Calculations on Na2HgO2 (I4/mmm) with PBE yield a magnetic moment of 0.00 μB per atom.